{"compound": "rhombohedral gallium aluminum antimonide GaAl₃Sb₄", "space_group": "#160", "method": "DFT-PBE", "cell length a [Å]": 4.407, "c [Å]": 43.10, "crystal density [g/cm3]": 4.383, "mean nearest-neighbor separation [Å]": 2.696, "shortest interatomic distance [Å]": 2.691}
{"compound": "Pt2CuAl2", "space_group": "P3m1", "system": "Ru substituting for Pt (next to 5 Al, 3 Cu and 3 Pt), 1 in 12", "method": "DFT-PBEsol", "cell length a [Å]": 4.167, "c [Å]": 5.141, "⟨d_NN⟩ (dopant site, 11-fold coordination) [Å]": 2.614, "lattice volume change on a per-atom basis [%]": -0.299}